DFT results

Zr2TiSnS5Se3, sheet; r²SCAN (remark: doubtful: it includes the strain energy of another functional's geometry); enthalpy of mixing from the two-dimensional end members Zr$_{2}$Sn$_{2}$S$_{5}$Se$_{3}$ and Zr$_{2}$Ti$_{2}$S$_{5}$Se$_{3}$ of the same structure type 9.108 meV/atom